DFT results

formula; symmetry; method; result
Ca3La5Se8; R-3m; r2SCAN+rVV10; "electrons per atom (filled shells, La 5d) 2.2; electrons per atom (filled shells, La 4f) 0.2; band centre from the Fermi level (filled shells, La 4f) -2.66 eV; electrons per atom (filled shells, Se 4p) 4.8; band centre from the Fermi level (filled shells, Se 4p) -4.34 eV"
Ag2MgGeSe4; I-4; r2SCAN+rVV10; "electrons per atom (filled shells, Ag 4d) 9.9; band centre from the valence band top (filled shells, Ag 4d) -3.15 eV; electrons per atom (filled shells, Ge 4s) 1.3; band centre from the valence band top (filled shells, Ge 4s) -9.81 eV; electrons per atom (filled shells, Ge 4p) 2.2; electrons per atom (filled shells, Se 4p) 4.8"
Ni2SiZr; Cmcm, orthorhombic; r²SCAN; "electrons per atom (filled shells, Ni 3d) 8.8; band centre from the Fermi level (filled shells, Ni 3d) -2.36 eV; electrons per atom (filled shells, Zr 4d) 3.2; band centre from the Fermi level (filled shells, Zr 4d) -2.66 eV; electrons per atom (filled shells, Si 3p) 3.2; band centre from the Fermi level (filled shells, Si 3p) -4.04 eV"
Al4O9Sr3; P-1, triclinic; r²SCAN; "electrons per atom (filled shells, Al 3p) 0.7; band centre from the valence band top (filled shells, Al 3p) -2.84 eV; electrons per atom (filled shells, O 2p) 5.3; band centre from the valence band top (filled shells, O 2p) -1.74 eV"